Calculated properties

Q: What does PET-OMAD-S+D3(BJ) (machine-learned potential) give for In5GaSe6 (space group Cm) (-1% biaxial strain in the (001) plane)?
A: The energy relative to the unstrained cell is 1.497 meV/atom and the mean in-plane stress, positive in tension is -0.912 GPa.